Computed values

| Compound | Symmetry | Functional | Result |
|---|---|---|---|
| Mg4NiPd3 | #166 | r²SCAN | ε_2 at 3 eV excluding the intraband (Drude) term 8.4; ε_2 at 5 eV excluding the intraband (Drude) term 3.8 |
| K2TlVO4 | Pmmn | r²SCAN | average K Bader charge 0.85 e; average Tl Bader charge 0.73 e; average V Bader charge 2.21 e; average O Bader charge -1.16 e |
| Hf3Ni5 | Cmcm | r²SCAN | ρλ along the worst axis 26.3 ×10⁻¹⁶ Ω m² |
| K2Mn3(SO4)3(OH)2·2H2O | #36 | r2SCAN+U | per-atom electron population of the occupied S(3p) states 1.2; DOS-weighted average of E − E_VBM over occupied S 3p states -7.49 eV; per-atom electron population of the occupied O(2p) states 5.0; DOS-weighted average of E − E_VBM over occupied O 2p states -4.36 eV |
| LiScSi2O6 clinopyroxene | #15 | r²SCAN | hole effective mass along [001] 3.0 m₀; hole effective mass along b 3.0 m₀; effective hole mass m_h along the reciprocal axis a* 19 m₀ |
| InGaBi | #11 | r2SCAN+rVV10 | ε_2 at 3 eV excluding the intraband (Drude) term 11; ε_2 at 5 eV excluding the intraband (Drude) term 3.2 |
| damaraite (Pb3O2(OH)Cl) | - | r2SCAN+rVV10 | average Bader volume of Pb 24.6 Å3; average Bader volume of O 14.3 Å3; average Bader volume of H 2.4 Å3; average Bader volume of Cl 30.8 Å3 |
| Ti4VB6 | #65 | r²SCAN | single-crystal elastic constant C44 209 GPa; single-crystal elastic constant C55 242 GPa; single-crystal elastic constant C66 219 GPa |
| SnSe2 | I-42d | r2SCAN+rVV10 | m* of holes parallel to the (001) plane 0.98 m₀; hole effective mass along [001] 0.63 m₀ |
| ordered InBr0.6Cl0.4 | #12 | r2SCAN+rVV10 | DOS-weighted average of E − E_VBM over occupied Cl 3p states -3.06 eV |
| K4Ti2(O2)2F8·H2O | #15 | r²SCAN | energy separation between the two highest valence bands 0.00 eV |
| CuVCl4 | #10 | r2SCAN+U+rVV10 | μ_0M 0.18 T; DOS spin polarization at E_F 100 % |
| K2AuAs | #63 | r2SCAN+rVV10 | single-crystal elastic constant C11 53.0 GPa; single-crystal elastic constant C12 14.3 GPa; single-crystal elastic constant C13 6.7 GPa; single-crystal elastic constant C22 55.5 GPa; single-crystal elastic constant C23 26.0 GPa; single-crystal elastic constant C33 37.4 GPa |
| Ba2Ga3Sn | #69 | r²SCAN | ρλ along the worst axis 113 ×10⁻¹⁶ Ω m² |
| SrAg7Zn5 | Imm2 | r²SCAN | ε_2 at 0.5 eV excluding the intraband (Drude) term 108; ε_2 at 0.75 eV excluding the intraband (Drude) term 66; ε_2 at 1 eV excluding the intraband (Drude) term 42; ε_2 at 1.25 eV excluding the intraband (Drude) term 35; ε_2 at 1.5 eV excluding the intraband (Drude) term 23; ε_2 at 2 eV excluding the intraband (Drude) term 11 |
| Ag5Zn | #123 | r²SCAN | average Ag Bader charge -0.06 e; average Zn Bader charge 0.28 e |
| WPt6Cu5 | Cmmm | r²SCAN | unscreened Drude plasma energy 4.31 eV; lowest of the three principal unscreened plasma energies 3.87 eV; plasmonic figure of merit −ε′/ε″ at 633 nm 0.18; opaque-surface solar absorptance α_sol 35 %; T_lum (film thickness 10 nm) 14 %; width of the hyperbolic frequency range 0.00 eV |
| Zr2PdPtCu2In2 | P-4m2 | r²SCAN | absorption cross section per unit volume of a small sphere in water from 400 to 700 nm 14 μm²/μm³; absorption cross section per unit volume of a small sphere in water from 700 to 1350 nm 4.7 μm²/μm³ |
| BaAuGa2 | #166 | r²SCAN | formation enthalpy -0.55 eV per atom |
| Mo2IrB2 | #71 | r²SCAN | average imaginary part of the interband relative permittivity (800–2500 nm) 49 |
| Zn2Al | #164 | r²SCAN | reflectivity at 450 nm 84 %; reflectivity at 550 nm 81 %; reflectivity at 633 nm 83 %; reflectivity at 650 nm 84 % |
| BaSeS | Cccm | r2SCAN+rVV10 | electron effective mass along [010] 0.15 m₀; electron effective mass m_e* along the a direction 1.5 m₀; conduction-band effective mass along c 3.2 m₀ |
| Cs2LiGaCl6 | P-3m1 | r2SCAN+rVV10 shifted to the HSE06 gap | direct optical absorption onset E_onset at 1 μm⁻¹ 5.21 eV; calculated energy difference ΔE (absorption onset minus band gap) 0.30 eV; direct optical absorption onset E_onset at 10 μm⁻¹ 5.63 eV; α at 589 nm (direct transitions only) 0.00 per μm; η_max of an ideal 0.5 μm thick solar cell (direct transitions only) 0.0 % |
| CoMnAsO6 | #15 | r2SCAN+U shifted to the HSE06 gap | calculated energy difference ΔE (absorption onset minus band gap) 0.00 eV; direct optical absorption onset E_onset at 10 μm⁻¹ 2.19 eV; α at 589 nm (direct transitions only) 0.00 per μm; η_max of an ideal 0.5 μm thick solar cell (direct transitions only) 19.4 % |
| NaCaTlSn | #216 | r²SCAN | average Bader volume of Na 9.7 Å3; average Bader volume of Ca 15.7 Å3; average Bader volume of Tl 38.0 Å3; average Bader volume of Sn 47.6 Å3 |
| Mn5GaS8 | F-43m | r²SCAN | average Mn Bader charge 1.31 e; average Ga Bader charge 1.30 e; average S Bader charge -0.98 e |
| RhNbO4 | P2/c | r²SCAN | single-crystal elastic constant C11 252 GPa; single-crystal elastic constant C12 198 GPa; single-crystal elastic constant C13 183 GPa; single-crystal elastic constant C22 343 GPa; single-crystal elastic constant C23 180 GPa; single-crystal elastic constant C33 392 GPa |
| Zr4FeN2 | #63 | r²SCAN | volume 15.1 A^3/atom |
| RuRh2Pt9 | #123 | r²SCAN | calculated band gap 0.00 eV |
| Sc3Al | #194 | r²SCAN | reflectivity at 450 nm 45 %; reflectivity at 550 nm 49 %; reflectivity at 633 nm 56 %; reflectivity at 650 nm 56 % |
| ScMg2Zr | #99 | r²SCAN | per-atom electron population of the occupied Sc(3d) states 1.9; DOS-weighted average of E − E_F over occupied Sc 3d states -0.90 eV; per-atom electron population of the occupied Zr(4d) states 3.4; DOS-weighted average of E − E_F over occupied Zr 4d states -1.05 eV |
| ordered CaMg0.5Zn1.5 | #194 | r²SCAN | electric field gradient V_zz at Ca 0.87 ×10²¹ V/m²; EFG asymmetry parameter η at the Ca site 0.00; absolute value of the nuclear quadrupole coupling constant of calcium 0.855 MHz; highest zero-field quadrupole resonance frequency of the Ca nuclei 0.183 MHz; electric field gradient V_zz at Mg -0.14 ×10²¹ V/m²; EFG asymmetry parameter η at the Mg site 0.00 |